Simulation summary

CoPt3 [R-3m], (11-20) surface, 6.8 Å film
functional: HSE12s
theoretical energy band gap: 0.00 eV

SnGeSi₂O₈ [Pm, No. 6]
functional: GGA-PBEsol
ΔHf: -2.20 eV per atom